Calculated properties

## calcite-type BO₃Sc [R3̄c, no. 167]
r2SCAN meta-GGA results
remark: without LO-TO splitting
highest-frequency Γ mode without LO–TO splitting: 1235 1/cm

## CRu₃Zr [Pm3̄m, no. 221], n-type carriers
r2SCAN + SOC results
remark: The undoped crystal's own electrons and holes change the coefficient by 10 μV/K or more up to 10²¹ per cm³ at 300 K, up to 10²¹ at 600 K and up to 10²¹ at 900 K, and the second set's often at heavier doping and lower temperature too. Those values, of which some even have their sign reversed, hang on the overlap, and on giving electrons and holes the same relaxation time. r2SCAN can close a real gap. HSE06 gives these bands no gap
300 K Seebeck coefficient when doped to 1e+18 carriers per cubic centimeter: 0 uV/K
300 K Seebeck coefficient when doped to 1e+19 carriers per cubic centimeter: 0 uV/K
300 K Seebeck coefficient when doped to 1e+20 carriers per cubic centimeter: 0 uV/K
300 K Seebeck coefficient when doped to 1e+21 carriers per cubic centimeter: 0 uV/K

## spinel-type Al₂HgSe₄
r2SCAN meta-GGA results
ε_inf: 8.70
phonon contribution to the static permittivity: 7.24
refr. index: 2.95
birefringence Δn: 0.000
reflectance R (hν < Eg): 0.244
electronic polarizability volume: 27.7 Å³ per formula unit

## C₄H₇ClN₂Na₂O₄S [Imma, no. 74]
r2SCAN+rVV10 and r2SCAN results
wavenumber ν̃ of the most intense IR line: 3294 1/cm
integrated intensity of the strongest infrared absorption band: 2751 km/mol
summed IR intensity ΣI_IR: 16817 km/mol
maximum polar LO phonon wavenumber: 3588 1/cm

## SrSn3Se4 [Pm], electrons
r2SCAN + SOC results
remark: The undoped crystal's own electrons and holes change the coefficient by 10 μV/K or more up to 10¹⁸ per cm³ at 900 K, and the second set's often at heavier doping and lower temperature too. Those values hang on the gap, and on giving electrons and holes the same relaxation time. r2SCAN usually makes a gap too narrow. HSE06 gives these bands a gap of 0.83 eV
600 K Seebeck coefficient when doped to 1e+18 carriers per cubic centimeter: -554 uV/K
600 K Seebeck coefficient when doped to 1e+19 carriers per cubic centimeter: -361 uV/K
600 K Seebeck coefficient when doped to 1e+20 carriers per cubic centimeter: -181 uV/K
600 K Seebeck coefficient when doped to 1e+21 carriers per cubic centimeter: -64 uV/K

## Ru₂Si₂Y [I4/mmm, no. 139]
r2SCAN meta-GGA results
TCR at 300 K: 0.38 % per K
77 K resistivity: 2.1 uOhm cm
8 nm wire resistivity at 300 K along the best of three axes: 22 uOhm cm
electronic mean free path λ at T = 300 K weighted by contribution to the current: 9.1 nm
transport relaxation time τtr (Drude model, 300 K): 15 fs
electronic thermal conductivity from the Wiedemann–Franz law at 300 K: 48 W/(m K)

## HoNi4B [P6/mmm]
r2SCAN meta-GGA results
energy below which phonons contribute half of the electrical resistivity at 77 K: 14 meV

## PtSnS4 [C2/m]
r2SCAN+rVV10 results
rms vibrational amplitude of S in the a direction at 298 K: 0.093 Å
square root of the b-axis mean-square displacement of S at 298 K: 0.081 Å
root-mean-square displacement of sulfur along the c axis at 298 K: 0.082 Å

## beta-Cu₃O₈V₂
PBEsol+U results
wavenumber ν̃ of the most intense IR line: 678 1/cm
integrated intensity of the strongest infrared absorption band: 2684 km/mol
summed IR intensity ΣI_IR: 11891 km/mol
maximum polar LO phonon wavenumber: 933 1/cm

## CdCuGaS₃ [Cm, no. 8], n-type carriers
r2SCAN + SOC results
remark: The undoped crystal's own electrons and holes change the coefficient by 10 μV/K or more up to 10¹⁸ per cm³ at 900 K, and the second set's often at heavier doping and lower temperature too. Those values hang on the gap, and on giving electrons and holes the same relaxation time. r2SCAN usually makes a gap too narrow. HSE06 gives these bands a gap of 1.42 eV
900 K Seebeck coefficient when doped to 1e+18 carriers per cubic centimeter: -244 uV/K
900 K Seebeck coefficient when doped to 1e+19 carriers per cubic centimeter: -213 uV/K
900 K Seebeck coefficient when doped to 1e+20 carriers per cubic centimeter: -87 uV/K

## Sr2CaS3 [Immm], at 300 K
r2SCAN+rVV10 results
κph: 9.2 W/(m K)
isotope-pure lattice thermal conductivity (LTC): 9.3 W/(m K)
polycrystalline lattice thermal conductivity (100 nm grain size): 5.2 W/(m K)
lattice thermal diffusivity: 6.1 mm²/s
volumetric heat capacity at constant volume: 1.51 MJ/(m³ K)
Cv-weighted anharmonic phonon linewidth as % of frequency: 1.1

## InAlO3 [P63/mmc], at 600 K
r2SCAN meta-GGA results
phonon frequency at which cumulative κ_lat reaches 50% of the total: 95 1/cm
phonon frequency at which cumulative κ_lat reaches 90% of the total: 310 1/cm